| formula | space group | system | theory | result |
|---|---|---|---|---|
| TaNbPd4 | Cmmm | - | r²SCAN | ρ_calc 12.22 g/cm^3; average nearest-neighbor distance 2.742 Å; mean separation ⟨d⟩ between tantalum and its 10 closest neighbors 2.762 Å; mean separation ⟨d⟩ between niobium and its 10 closest neighbors 2.763 Å |
| BaIn2S2Se2 | Cccm | As substituting for S, 1 in 8 | r²SCAN | ΔE_sub 2.31 eV |
| USiS | P4/nmm | V(Si)⁰, 24-atom cell | HISS | total magnetic moment per cell 17 Bohr magnetons; largest on-site spin moment 1.880 Bohr magnetons |
| Ca2Au3InAl4 | P-4m2 | - | HSE12s | density of states within about 0.4 eV of the Fermi energy 0.361 states/eV per atom |